At the PBE level, zinc-blende CdS (F-43m) (uniaxial strain ∥ [111]: +1.5%) shows a lattice parameter along the a axis of 5.929 Å, a crystallographic density D$_{x}$ of 4.606 g/cm^3, a mean nearest-neighbour (NN) spacing of 2.565 Å, a distance from cadmium to the closest atom in its first coordination shell of 2.565 Å, a distance from Cd to its farthest first-shell neighbor of 2.573 Å and an average lateral strain of -0.433 %. As measured, unstrained CdS (sphalerite, F-43m) has a density of 4.835 g/cm³ (298 K, X-ray density). As measured, unstrained CdS (zincblende, F-43m) has a = 5.82 Å (300 K).

At the PBEsol level, a sheet of SbAlSeTe2 (remark: doubtful) shows a CBM depth below vacuum of 4.0 eV.

According to rVV10, AgInPCl (P-6m2) (at 4 GPa) has a density of electronic states g(E) within roughly 0.2 eV on either side of the Fermi level of 0.482 states/eV per atom and a mean Fermi speed of 5.577 10⁵ m/s.

According to PET-OMat-S (machine-learned potential), ordered HgSe$_{0.5}$Te$_{0.5}$ (P3m1) (at the lattice parameters of Cd$_{2}$SeTe) has a C44 of 10.66 GPa, a VRH Poisson's ratio of 0.360, a longitudinal acoustic velocity (polycrystalline average) of 2.754 km s⁻¹, a v$_{t}$ (polycrystal) of 1.287 km s⁻¹ and a Debye temperature from elastic constants of 134.4 K.

At the PBEsol level, ordered InP$_{0.5}$As$_{0.5}$ (P3m1) (P3m1 ordered phase, 33% dissimilar pairs) shows a volume of 27 Å³/atom.

At the PBE level, MoSn$_{3}$S$_{8}$ (R-3m) ((0001) biaxial strain, ε$_{∥}$ = +2%, ε$_{⊥}$ = 0) shows a density of electronic states g(E) within roughly 0.4 eV on either side of the Fermi level of 0.485 states/eV per atom, a strain energy of 4.234 meV per atom and an avg. in-plane stress (+ = tension) of 1.389 GPa.

At the PBE level, Zr6CN3 (R3) shows a computed bandgap energy of 0.0 eV.

According to PBEsol, LuCu$_{2}$Tl (Fm-3m) has a volume of 17 Å³/atom.

According to LAK, ordered InP$_{0.8}$As$_{0.2}$ (I-4m2) has a formation energy of -0.5 eV atom⁻¹.

At the PET-OMat-S (machine-learned potential) level, C15 RbBi$_{2}$ shows a shear modulus (VRH average) of 13.25 GPa, a polycrystalline Young's modulus (Hill) of 34.76 GPa, a C11 of 47.08 GPa, a C12 of 22.62 GPa, a C44 of 13.98 GPa and a VRH Poisson's ratio of 0.312.

At the HSE06 level, TiSiO4 (Cc) (on the lattice of GeSiO4) shows a computed bandgap energy of 5.7 eV.

According to LDA, Sn3GeO8 (C2/m) (+3% biaxial strain in the (010) plane) has a conduction-band effective mass of 0.15 m_e.